DFT results

At the r²SCAN+rVV10 level, Te4 W3 (R-3) shows a bulk modulus K of 44 GPa.
According to DFT (r2SCAN), RbBa7Hf8N16 (Amm2) has a bulk modulus K of 106 GPa.
According to DFT (r2SCAN), O7 Si2 Tl2 (C2/m) has a bulk modulus K of 142 GPa.
At the DFT (r2SCAN) level, Mg5 N7 W2 (P-1) shows a bulk modulus K of 175 GPa.